DFT results

compound; space group; method; remark; net moment [μB per atom]
Al2 Mg1 O10 Si3; P-1, #2; DFT (r2SCAN); -; 0.00
Ag2 Mg5 Sb4; P-42m, #111; DFT (r2SCAN); -; 0.00
Ba1 Cu1 O4; P-1, #2; r²SCAN+U; -; 0.00
NaGe2Br5; C2; r²SCAN+rVV10; -; 0.00
Mo1 Na1 O3; P-1, #2; DFT (r2SCAN); the magnetic order is undecided; 0.20
Sr3W5N12; I4132; DFT (r2SCAN); -; 0.00
tetragonal Pt3Al; P4/mbm, #127; DFT (r2SCAN); -; 0.00
In2O; Pa-3; DFT (r2SCAN); -; 0.00
quartz-type boron phosphate; P3_121, #152; r²SCAN+rVV10; -; 0.00
kyanite-type Al2GeO5; -; hybrid DFT (HSE06); -; 0.00
TiNi4H; P4/mmm; DFT (r2SCAN); -; 0.00
Al2 N4 Si1 Zn1; Pmn2_1, #31; hybrid DFT (HSE06); -; 0.00
Ge2 Zn3; R-3c, #167; DFT (r2SCAN); -; 0.00
Be2 Cd1 Te3; Cmc2_1, #36; r²SCAN+rVV10; -; 0.00
Be1 Ni4 Si1; P4/mmm, #123; DFT (r2SCAN); -; 0.00
Se3 Ta1 Tl1; Pnma, #62; r²SCAN+rVV10; -; 0.00